DFT results

[PET-OMAD-S (machine-learned potential)] ordered W0.75Mo0.25STe in Pm, point defect V_S^× (site 1 of 4), supercell size: 24 atoms, reference: pure elements (remark: doubtful: it includes the strain energy of another functional's geometry): E_form = 2.29 eV
[DFT-PBEsol] Si2CGe in P3m1, (11-20) facet, film 5.1 angstroms in thickness: workfunction = 5.00 eV
[DFT-r2SCAN] 9R Li, (11-20) facet, film 6.1 angstroms in thickness: workfunction = 3.02 eV; vs experiment: Li (phase not stated): work function = 2.9 eV (polycrystal, flagged as not well substantiated, field emission)
[DFT-r2SCAN] Al2O3 in R3m, (11-20) facet, film 10.6 angstroms in thickness: valence band maximum below the vacuum level = 7.02 eV
[DFT-PBE] B1 sodium fluoride, cobalt at the sodium position, 1 out of 16: calculated widest gap in the density of states around E_F = 4.697 eV, calculated highest occupied to lowest unoccupied eigenvalue gap = 0.000 eV; vs experiment: undoped NaF (NaCl structure, Fm-3m): band gap = 11.6 eV
[DFT-r2SCAN] AlTaO4 in Cmmm, Zn substituting for Al, 1 in 4: length of lattice vector a = 6.409 Å, b-axis lattice constant = 6.571 Å, cell length c = 3.018 Å, average distance from the impurity site to the 6 nearest atoms = 2.067 Å, volumetric strain based on volume per atom = 2.523 %
[MEAM (force field)] PdCo in Pmmn, (1 0 0) facet, film 6.6 angstroms in thickness: surface formation energy = 2.03 J/m^2
[DFT-PBEsol] BiSb3Se2Te3S, sheet: ⟨d_NN⟩ = 2.866 Å, vertical distance between the top and bottom atoms = 7.199 Å, length of lattice vector a = 4.120 Å, b-axis lattice constant = 7.139 Å, Te–neighbour distance averaged over the 3 closest atoms = 2.983 Å, S–neighbour distance averaged over the 3 closest atoms = 2.674 Å
[PW91] AlNi in P213, (0 0 1) facet, film 6.9 angstroms in thickness: surface formation energy = 1.72 J/m^2
[DFT-r2SCAN] TaWGe2Si2 in C2/m, (100) surface, 4.1 Å film (remark: doubtful: it includes the strain energy of another functional's geometry): surface formation energy = 1.70 J/m^2
[PBE+D3] Ge3N4 in I-43d, point defect V_N^×, supercell size: 28 atoms: cell spin magnetic moment = 0.924 μ_B, maximum atom-resolved spin moment = 0.107 μ_B
[SCAN] Cr2S3 in R-3, point defect V_Cr^× (site 3 of 3), 30-atom cell, Cr-rich growth conditions (remark: doubtful: it includes the strain energy of another functional's geometry): E_form = 5.07 eV
[SevenNet-l3i5 (machine-learned potential)] Pt3TeSe5 in R3 (remark: doubtful: it includes the strain energy of another functional's geometry): mixing enthalpy with respect to P-3m1 PtSe2 and P-3m1 PtTe2 = 13.76 meV per atom
[DFT-PBE] tetragonal WO3 in P4/ncc, (100) surface, 13.4 Å film: CBM depth below vacuum = 7.56 eV; vs experiment: WO3 (P21/c): electron affinity = 6.4 eV
[DFT-r2SCAN] Al6Co2RhRu3 in P2/m, (1 0 0) facet, film 6.2 angstroms in thickness: density of electronic states g(E) within roughly 0.2 eV on either side of the Fermi level = 0.739 states/eV per atom
[PET-OMat-S (machine-learned potential)] zinc-blende GaSb in F-43m, neutral Ga vacancy, 32-atom cell, Sb-rich: E_form = 1.59 eV